Calculations on an O atom (in Cl2HHfO2; bonded to O and Hf; accepting an H bond from O) of the adsorbed product of the step O-HfCl3* + H2O2 → O-HfCl2(OOH)* + HCl (earlier: HfCl4 binds at O-H and loses Cl as HCl) on (101)-oriented α-cristobalite SiO2 with a single-silanol surface concentration of 4.9 × 10¹⁴ cm⁻² (coverage 0.61 per nm²) with r2SCAN on r2SCAN+rVV10 geometries (remark: the product may have lower forms) yield a Bader charge of O (ground state) of -0.57 e.